Calculated properties

ordered AlTa0.5Nb0.5O4 [Cm] | DFT-PBEsol | average distance from Al to its 6 nearest neighbors 1.915 Å
YSc2AlGa2N6 [Pmm2] | DFT-PBE | average distance from Al to its 6 nearest neighbors 2.165 Å
ordered Sc0.4In0.4Al0.1Ga0.1N [Pm] | DFT-PBEsol | average distance from Al to its 6 nearest neighbors 2.143 Å | average distance from Ga to its 6 nearest neighbors 2.182 Å
Na2AlGaSi4O12 [C2] | DFT-PBE | average distance from Al to its 6 nearest neighbors 1.956 Å | average distance from Ga to its 6 nearest neighbors 2.021 Å
Sc4AlInN6 [Cm] | DFT-PBEsol | average distance from Al to its 6 nearest neighbors 2.138 Å | average distance from In to its 6 nearest neighbors 2.309 Å
MnFeAl2F10 [C2/m] | DFT-PBE | average distance from Al to its 6 nearest neighbors 1.822 Å
YSc3AlN5 [Imm2] | DFT-PBEsol | average distance from Al to its 6 nearest neighbors 2.196 Å